Calculated properties

[r²SCAN] 3C-SiC in F-43m, Sn-for-Si substitution, zero net charge: radial distance R of the 4 nearest C atoms from Sn = 2.09 Å, Sn–C bond-stretching stiffness for each of the 4 C atoms closest to Sn = 12.3 eV/Å²